Calculated properties

Si-terminated bare CoSi2(111) surface (outermost trilayer Si-Co-Si), Si atom (bonded to 3 C and N) of intact adsorbed SiMe3(NMe2), 0.91 nm⁻² coverage
functional: r2SCAN ΔSCF on r2SCAN+rVV10 geometries
remark: its lab check passed, but had no case like this
initial-state contribution to the substrate-referenced silicon 2p3/2 binding-energy shift: 0.10 eV

p(2×2) asymmetric-dimer reconstruction of clean Si(100), surface Si atom (bonded to 3 Si, and to O of the adsorbate; 0.3 Å below the adsorbate-free surface's top heavy atom) beside the adsorbed product of the step MoO2Cl2 → MoO2Cl* + Cl*, 0.85 nm⁻² coverage
functional: r2SCAN ΔSCF on r2SCAN+rVV10 geometries
remark: its lab check passed, but had no case like this; the product may have lower forms
initial-state contribution to the substrate-referenced silicon 2p3/2 binding-energy shift: 0.60 eV

pristine Co(0001), Si atom (bonded to N and 3 C) of intact adsorbed SiMe3(NMe2), 1.19 nm⁻² coverage
functional: r2SCAN ΔSCF on r2SCAN+rVV10 geometries
remark: not checked against measurements
initial-state part of the Si 2p3/2 shift (relative to Si bonded to N and 3 C in gaseous SiMe3(NMe2), after adding the adsorbate-free surface's work function): 1.88 eV

pristine Mo(110), Si atom (bonded to 2 N and 2 C) of intact adsorbed SiMe2(NMe2)2, 0.89 nm⁻² coverage
functional: r2SCAN ΔSCF on r2SCAN+rVV10 geometries
remark: not checked against measurements; at best metastable, as a reacted form is lower
initial-state part of the Si 2p3/2 shift (relative to Si bonded to 2 N and 2 C in gaseous SiMe2(NMe2)2, after adding the adsorbate-free surface's work function): 2.81 eV

β-Si3N4(0001) termination carrying 6.0 NH2 + 6.0 NH per nm², Si atom (in Cl2Si; bonded to 2 Cl, and to N of the surface) of the adsorbed product of the step N-SiCl3* + H → N-SiCl2* + HCl (earlier: SiCl4 binds at N-H and loses Cl as HCl), 0.67 nm⁻² coverage
functional: r2SCAN ΔSCF on r2SCAN+rVV10 geometries
remark: its lab check passed, but had no case like this; the product may have lower forms
initial-state contribution to the substrate-referenced silicon 2p3/2 binding-energy shift: 1.61 eV

bare RuAl(110), Si atom (bonded to N and 3 C) of intact adsorbed SiMe3(NMe2), coverage 1.00 per nm²
functional: r2SCAN ΔSCF on r2SCAN+rVV10 geometries
remark: not checked against measurements
initial-state part of the Si 2p3/2 shift (relative to Si bonded to N and 3 C in gaseous SiMe3(NMe2), after adding the adsorbate-free surface's work function): 1.76 eV

pristine W(110), Si atom (bonded to 3 C and Cl) of intact adsorbed SiMe3Cl, 0.88 nm⁻² coverage
functional: r2SCAN ΔSCF on r2SCAN+rVV10 geometries
remark: not checked against measurements; at best metastable, as a reacted form is lower
initial-state part of the Si 2p3/2 shift (relative to Si bonded to 3 C and Cl in gaseous SiMe3Cl, after adding the adsorbate-free surface's work function): 1.45 eV

TiN(111), with a full layer of O in the places of the next N, and H on one O in three, Si atom (in C7H18NSi, which has no bond to the surface; bonded to N and 3 C) of reacted trimethyl(pyrrolidino)silane (turned into C7H18NSi (with H from the slab, with no bond to the surface)), coverage 1.08 per nm²
functional: r2SCAN ΔSCF on r2SCAN+rVV10 geometries
remark: not checked against measurements; an idealized termination; other products may be lower
initial-state part of the Si 2p3/2 shift (relative to Si bonded to N and 3 C in gaseous SiMe3(NC4H8), after adding the adsorbate-free surface's work function): 2.02 eV

Ru(0001) slab with H adatoms in threefold fcc sites at full monolayer coverage, Si atom (in C6H19N2Si, which has no bond to the surface; bonded to 2 N and 2 C) of reacted SiMe2(NMe2)2 (turned into C6H19N2Si (with H from the slab, with no bond to the surface)), 0.99 nm⁻² coverage
functional: r2SCAN ΔSCF on r2SCAN+rVV10 geometries
remark: not checked against measurements; other products may be lower
initial-state part of the Si 2p3/2 shift (relative to Si bonded to 2 N and 2 C in gaseous SiMe2(NMe2)2, after adding the adsorbate-free surface's work function): 3.27 eV

dried amorphous SiO2, with strained, exposed Si and 1.4 free OH per nm², surface Si atom (bonded to 3 O, and to N of the adsorbate; 1.4 Å below the adsorbate-free surface's top heavy atom) beside reacted Mo(NMe2)4 (split into C6H18MoN3 (on O) and C2H6N (on Si)), coverage 0.69 per nm²
functional: r2SCAN ΔSCF on r2SCAN+rVV10 geometries
remark: its lab check passed, but had no case like this; one small patch, and a learned potential made the glass; the surface is metastable, as it has a lower form; other products may be lower
initial-state contribution to the substrate-referenced silicon 2p3/2 binding-energy shift: -0.35 eV